Simulation summary

Task: estimate the rev-vdW-DF2//r2SCAN+rVV10 result for the removal of one surface atom as RuBr4(g) on Br-covered RuAl(110) at a coverage of 16.0 Br atoms/nm², starting from the clean surface (surface unit cell of 1.00 nm²) (remark: not checked against measurements; a rebuilt layer, which a real surface needn't reach; an upper bound; r2SCAN+rVV10's magnetism here may be an artefact).
Answer: energy required for removal at the least strongly held site found, any ligands being taken from the surface 3.09 eV

Task: estimate the r2SCAN+rVV10 result for wurtzite GaN with Zn on 16.7% of the cation sites and Ta on 8.33% of the cation sites (stress-free, one quasi-random Ga36Zn8Ta4N48 cell).
Answer: ECN(Ga) 3.9, mean bond length of gallium atoms 1.945 Å, ECN(Zn) 3.9, mean bond length of zinc atoms 2.021 Å, ECN(Ta) 4.0 and mean bond length of tantalum atoms 1.946 Å

Q: What does r2SCAN with semicore states give for an O atom (bonded to 4 In at 2.05 to 2.32 Å) in amorphous multicomponent oxide with In, Ga and Zn cations in a mole ratio of 3:1:1 (no defects, quench #1) (remark: such values missed their lab check; a learned potential made the glass)?
A: The C_Q(¹⁷O) is 1.21 MHz.

Q: What does r2SCAN + T-matrix and Boltzmann transport give for a vacancy on the Ge sublattice of rutile germanium dioxide (space group P4_2/mnm) (q = -4, defect density 1×10²⁰ cm⁻³, without phonon-carrier scattering, orientational average) (remark: this method missed its lab check on dopants that give free carriers; the defect's scattering is probably a little low; the change in the bonds probably reaches beyond the atoms calculated; a lower structure may have been missed; this charge state may not be the stable one)?
A: The lattice thermal conductivity at room temperature with a boundary scattering length of 20 nm is 11.3 W m-1 K-1, the lattice thermal conductivity at room temperature with a boundary scattering length of 100 nm is 18.2 W m-1 K-1 and the lattice thermal conductivity at room temperature with a boundary scattering length of 1000 nm is 27.1 W m-1 K-1.